Simulation summary

compound	space group	case	theory	lowest optical phonon at the zone centre (negative if imaginary) [cm⁻¹]
YCd2SbO6	No. 146	-	MACE-MPA-0 (machine-learned potential)	80.34
Ge3Si6C	No. 8	+3% uniaxial strain along [001]	MACE-MPA-0 (machine-learned potential)	97.60
Ga4PBiSb2	No. 25	-	SevenNet-0 (machine-learned potential)	41.23
quartz-type germanium(IV) oxide	-	-1.5% biaxial strain in the (0001) plane	DFT (LDA)	130.4